Calculated properties

Compound & System & Theory & Remark & Result \\
\hline
Si-substituted 2H-WSe$_{2}$ (P63/mmc, 2.08% of Se replaced, N_Si = 6.7×10²⁰ cm⁻³) & neutral dopants periodically arranged in the layered bulk, cell fixed to the undoped r2SCAN+rVV10 one, spin-orbit interaction omitted & HSE06 on r2SCAN+rVV10 geometries & not checked against measurements & band velocity relative to the undoped band's (corrected for the array's band folding, valence band, at the level that one hole per dopant would reach) 0.79; spectral weight kept by the unfolded band (valence band, at the level that one hole per dopant would reach) 76 %; share of the band on Si (valence band, at the level that one hole per dopant would reach) 1.2 %; share of the band on the replaced atom before doping (valence band, at the level that one hole per dopant would reach) 0.5 % \\
tantalum-doped 2H-MoTe$_{2}$ (P63/mmc) at a doping concentration of 1.6×10²¹ cm⁻³ (12.5% of Mo sites) & neutral dopants periodically arranged in the layered bulk, cell fixed to the undoped r2SCAN+rVV10 one, spin-orbit interaction omitted & LAK on r2SCAN+rVV10 geometries & not checked against measurements; the band is ill-defined at some k-points; the mass is rough, as the band is strongly mixed & band velocity relative to the undoped band's (corrected for the array's band folding, at the Fermi surface) 0.95 \\
3C-SiC (space group F-43m) doped with 1.5×10²¹ cm⁻³ V occupying 3.12% of the C sites & ordered doping, neutral 3m-symmetry centers, lattice parameters constrained to undoped r2SCAN values, excluding spin-orbit coupling & DFT (r2SCAN) & not checked against measurements; its carriers are neither clearly free nor bound & band velocity relative to the undoped band's (corrected for the array's band folding, conduction band, at the level that one electron per dopant would reach) 0.79; spectral weight kept by the unfolded band (conduction band, at the level that one electron per dopant would reach) 58 %; share of the band on V (conduction band, at the level that one electron per dopant would reach) 22 %; share of the band on the replaced atom before doping (conduction band, at the level that one electron per dopant would reach) 0.9 % \\
BP (F-43m) at 3.12% Te occupancy of the P site (1.3×10²¹ Te atoms per cm³) & non-SOC calculation, ordered array of neutral impurities, host at its undoped r2SCAN lattice constants & TASK on r2SCAN geometries & not checked against measurements & band velocity relative to the undoped band's (corrected for the array's band folding, at the Fermi surface) 0.99; spectral weight kept by the unfolded band (at the Fermi surface) 98 %; share of the band on Te (at the Fermi surface) 4.8 %; share of the band on the replaced atom before doping (at the Fermi surface) 1.9 % \\
W-substituted rutile GeO$_{2}$ (P42/mnm) ([W] = 1.5×10²¹ cm⁻³, 4.17% of Ge sites) & periodic charge-neutral dopants, lattice of the undoped crystal from r2SCAN, site point group mmm, no spin-orbit coupling & TASK on r2SCAN geometries & not checked against measurements; another form is close in energy, and other methods may prefer it & band velocity relative to the undoped band's (corrected for the array's band folding, conduction band, at the level that one electron per dopant would reach) 0.92; spectral weight kept by the unfolded band (conduction band, at the level that one electron per dopant would reach) 91 %; share of the band on W (conduction band, at the level that one electron per dopant would reach) 2.5 %; share of the band on the replaced atom before doping (conduction band, at the level that one electron per dopant would reach) 2.4 % \\
yttrium-doped InP (F-43m) with a dopant concentration of 3.1×10²⁰ atoms/cm³ (1.56% of the indium replaced) & periodic dopant array, charge state q = 0, cell fixed to the undoped r2SCAN+rVV10 lattice, no SOC & LAK on r2SCAN geometries & not checked against measurements & band velocity relative to the undoped band's (corrected for the array's band folding, conduction band, at the level that one electron per dopant would reach) 0.98; spectral weight kept by the unfolded band (conduction band, at the level that one electron per dopant would reach) 95 %; share of the band on Y (conduction band, at the level that one electron per dopant would reach) 1.4 %; share of the band on the replaced atom before doping (conduction band, at the level that one electron per dopant would reach) 0.9 % \\
heavily manganese-doped ZnO (P63mc, 6.25% of the zinc replaced, 2.6×10²¹ dopant atoms/cm³) & non-SOC calculation, ordered array of neutral impurities, host at its undoped r2SCAN lattice constants & LAK on r2SCAN geometries & not checked against measurements & band velocity relative to the undoped band's (corrected for the array's band folding, conduction band, at the level that one electron per dopant would reach) 1; spectral weight kept by the unfolded band (conduction band, at the level that one electron per dopant would reach) 99 %; share of the band on Mn (conduction band, at the level that one electron per dopant would reach) 2.2 %; share of the band on the replaced atom before doping (conduction band, at the level that one electron per dopant would reach) 2.7 % \\
cadmium-doped AlSb (F-43m) with a dopant concentration of 5.4×10²⁰ atoms/cm³ (3.12% of the aluminum replaced) & periodic dopant array, charge state q = 0, cell fixed to the undoped r2SCAN+rVV10 lattice, no SOC & TASK on r2SCAN geometries & not checked against measurements & band velocity relative to the undoped band's (corrected for the array's band folding, at the Fermi surface) 0.97; spectral weight kept by the unfolded band (at the Fermi surface) 80 %; share of the band on Cd (at the Fermi surface) 3.5 %; share of the band on the replaced atom before doping (at the Fermi surface) 0.4 % \\
HfS2 (P-3m1) with Br on 1.04% of the S sites (3.1×10²⁰ cm⁻³) & bulk layered crystal, periodic array of neutral dopants, at the undoped r2SCAN+rVV10 lattice, no spin-orbit coupling & TASK on r2SCAN+rVV10 geometries & not checked against measurements & band velocity relative to the undoped band's (corrected for the array's band folding, at the Fermi surface) 0.97; spectral weight kept by the unfolded band (at the Fermi surface) 77 %; share of the band on Br (at the Fermi surface) 0.2 %; share of the band on the replaced atom before doping (at the Fermi surface) 0.2 % \\
cubic SrTiO$_{3}$ (Pm-3m) with a 4.17% Cl fraction on the O sublattice (2.1×10²¹ cm⁻³) & non-SOC calculation, ordered array of neutral impurities, host at its undoped r2SCAN lattice constants & TASK on r2SCAN geometries & not checked against measurements; forms that distort the whole host were lower & band velocity relative to the undoped band's (corrected for the array's band folding, at the Fermi surface) 1.01; spectral weight kept by the unfolded band (at the Fermi surface) 91 %; share of the band on Cl (at the Fermi surface) 0.9 %; share of the band on the replaced atom before doping (at the Fermi surface) 0.1 % \\
Si-substituted Zn$_{2}$SnO$_{4}$ (P$_{4122}$) (6.25% Sn-site substitution, [Si] = 7.7×10²⁰ cm⁻³) & non-SOC calculation, ordered array of neutral impurities, host at its undoped r2SCAN lattice constants & DFT (r2SCAN) & not checked against measurements & band velocity relative to the undoped band's (corrected for the array's band folding, conduction band, at the level that one electron per dopant would reach) 0.99; spectral weight kept by the unfolded band (conduction band, at the level that one electron per dopant would reach) 99 %; share of the band on Si (conduction band, at the level that one electron per dopant would reach) 0.4 %; share of the band on the replaced atom before doping (conduction band, at the level that one electron per dopant would reach) 1.3 % \\
heavily tantalum-doped ZnO (P63mc, 6.25% of the zinc replaced, 2.6×10²¹ dopant atoms/cm³) & neutral dopants repeated periodically, r2SCAN lattice constants of the undoped host, site symmetry 1, SOC neglected & LAK on r2SCAN geometries & not checked against measurements; the host is distorted throughout the cell; another form is close in energy, and other methods may prefer it; its carriers are neither clearly free nor bound & band velocity relative to the undoped band's (corrected for the array's band folding, conduction band, at the level that one electron per dopant would reach) 0.80; spectral weight kept by the unfolded band (conduction band, at the level that one electron per dopant would reach) 52 %; share of the band on Ta (conduction band, at the level that one electron per dopant would reach) 18 %; share of the band on the replaced atom before doping (conduction band, at the level that one electron per dopant would reach) 2.7 % \\